Computed values

At the MACE-MPA-0 (machine-learned potential) level, a neutral Al vacancy (next to 6 Al and 8 Cu) in CoCu2Al3 (P4/mmm) (24-atom cell, from the pure elements) shows a defect formation enthalpy ΔHf of 0.89 eV.
At the PET-MAD-S 1.6 (machine-learned potential) level, a neutral H interstitial in hexagonal Sc3In (P63/mmc) (24-atom cell, In-rich) shows a defect formation enthalpy ΔHf of -0.74 eV.